DFT results

K2BiScTe4 in P2/m; r2SCAN; optical dielectric constant: 8.38; lowest optical phonon frequency: 43 1/cm; maximum phonon frequency ω_max at Γ (with NAC): 218 1/cm; largest principal refractive index: 3.18; largest principal Born effective charge of Sc: 4.96 e